We ran HSE06 on r2SCAN geometries on an In atom (bonded to 6 O; 3.97 Å from the defect) at an O vacancy holding one H (charge +1; as H on metal; the missing O was bonded to 3 In and 1 Zn; nearest metals In at 2.1 Å, In at 2.2 Å, In at 2.6 Å, Zn at 3.3 Å and In at 3.4 Å) in amorphous In-Zn-O with In:Zn = 5:1 (remark: such values missed their lab check, which had only other elements; a learned potential made the glass) and found that its quadrupole coupling constant C_Q of ¹¹⁵In is -324 MHz.